formula	symmetry	functional	Young's modulus [GPa]
pyrochlore Lu₂V₂O₇	-	r²SCAN+U	263
BaNdMn2O5	P4/mmm	DFT (r2SCAN)	197
orthorhombic Sc₃MgAl	Cmcm	r²SCAN+rVV10	104
rhombohedral Bi₁₀Te₃	R3̄m	DFT (r2SCAN)	38
rhombohedral InGaAsP	R3m	DFT (r2SCAN)	98
AgHgBr3	P21/m	r²SCAN+D4	14
tetragonal AgCuZnSnTe₄	I4̄	r²SCAN+rVV10	52
tetragonal Ag₃Hg₂In₃Te₈	P4̄	r²SCAN+rVV10	36